| compound | space group | system | theory | result |
|---|---|---|---|---|
| Mg$_{3}$CdTe$_{4}$ | P$\bar{4}$3m, cubic | mobile electrons | r²SCAN+SOC | S (300 K, doping 1e+18 cm⁻³) -284 μV K⁻¹; S (300 K, doping 1e+19 cm⁻³) -116 μV K⁻¹; S (300 K, doping 1e+20 cm⁻³) -47 μV K⁻¹ |
| InAlSb2 | R3m | holes | HSE06+SOC | S (300 K, doping 1e+18 cm⁻³) 315 μV K⁻¹; S (300 K, doping 1e+19 cm⁻³) 154 μV K⁻¹; S (300 K, doping 1e+20 cm⁻³) 77 μV K⁻¹ |
| TaVO4 | P21/c | - | r²SCAN+U | square root of the a-axis mean-square displacement of O at 298 K 0.072 Å; root-mean-square displacement of oxygen atoms along b at 298 K 0.075 Å; square root of the c-axis mean-square displacement (MSD) of O at 298 K 0.073 Å |
| NiPt2Se6 | C2/m | - | r²SCAN+rVV10 | arithmetic mean of the phonon frequencies 171 cm⁻¹; Debye temp. (from avg. phonon frequency) 328 K; largest phonon band gap 31 cm⁻¹; zero-point energy 31.8 meV atom⁻¹; c$_{V}$(298 K) 0.228 J g⁻¹ K⁻¹ |